compound & space group & system & theory & result \\
\hline
PtIn5 & I4/mcm & (110) surface, 3.5 Å film & vdW-DF-C09 & WF 3.91 eV \\
TiSi2C3 & P3m1 & - & DFT (LDA) & harmonic average of the effective mass of holes over crystal directions 0.738 m0 \\
PtRhW & Imm2 & - & BLYP & DOS near E_F (about ±0.2 eV) 0.596 states/eV per atom; average Fermi velocity 5.871 10⁵ m/s \\
MgCoO3 & R-3 & (0001) surface, 18.0 Å film & DFT (PBEsol) & E_surf 0.90 J/m2 \\
La4BBrCl4 & C2/m & (100) facet, 8.6 Å thick layer & DFT (r2SCAN) & DOS near E_F (about ±0.2 eV) 0.434 states/eV per atom \\
Pd3S & Cmcm & Te substitutional on S (TeS), 12.5% Te substitution & hybrid DFT (HSE06) & DOS near E_F (about ±0.4 eV) 0.288 states/eV per atom \\
AlCo6Fe5 & Immm & (001) facet, 6.0 Å thick layer & DFT (PBEsol) & E_surf 2.82 J/m2 \\
orthorhombic Al6Mn & - & Si substitutional on Al (SiAl) (site 2 of 3), 4.17% Si substitution & HSEsol & DOS near E_F (about ±0.4 eV) 0.221 states/eV per atom \\